crystal, system, method, remark, result
an antiparallel bilayer of HfS2 in AbC AcB stacking, "at -2% biaxial strain, sites lettered from the bottom, anions in capitals", optB86b-vdW, not checked against measurements, valence band maximum relative to the vacuum above -6.237 eV; conduction band minimum relative to the vacuum above -5.399 eV
O vacancy near the amorphous HfO₂/amorphous SiO₂ interface, "2.7 Å into the amorphous HfO2 from interface 1, total charge +1, reaction: H in the O vacancy → the vacancy + H on a nearby anion", HISS + transition-state theory with a kT/h prefactor, one path at one site in one model; not checked against measurements, log10 of the zero-point-corrected forward rate per second (at 125 °C) -30.2; log10 of the zero-point-corrected forward rate per second (at 400 °C) -12.4; log10 of the zero-point-corrected reverse rate per second (at 125 °C) 9.6; log10 of the zero-point-corrected reverse rate per second (at 400 °C) 11.2